| Compound | Space group | System | Method | Remark | in-plane ρ0 × λ (⊥ c) [10⁻¹⁶ Ω m²] | Product of resistivity and electron mean free path along the c direction [10⁻¹⁶ Ω m²] |
|---|---|---|---|---|---|---|
| Cu2SnSb | No. 166 | - | r2SCAN | doubtful: it relaxed to a cell whose proportions differ from the given one's by over 8% | 7.589 | 7.905 |
| Ta2AuMg | No. 123 | lattice parameters set to Ta2AuAl values | r2SCAN | - | 7.751 | 21.38 |